{"compound": "non-crystalline Al2O3 layer over a non-crystalline InGaZnO4 underlayer", "system": "In atom (bonded to 4 O at 2.07 to 2.25 Å; 2.3 Å from the defect's centre; 5.9 Å into the amorphous InGaZnO4 from the other interface) at an O vacancy (charge +2; 6.4 Å into the amorphous InGaZnO4 from the interface) in a stack", "method": "hybrid DFT (HSE06)", "remark": "one small model of the interface; includes a wider rearrangement of the stack; atoms move off their sites; the defect has rebonded away from its first site", "ground-state In partial charge from intrinsic atomic orbitals [e]": 1.10}
{"compound": "In-terminated InP(001) capped with Al2O3", "system": "In atom (bonded to 2 O at 2.09 to 2.25 Å and 2 P at 2.52 to 2.60 Å; 0.0 Å from the defect's centre; 0.6 Å into the InP from the interface) at an In dangling bond (backed by two P and one O) (charge +1; 0.6 Å into the InP from the interface) in a stack", "method": "hybrid DFT (HSE06)", "remark": "one small model of the interface; the defect has rebonded away from its first site", "ground-state In partial charge from intrinsic atomic orbitals [e]": 0.81}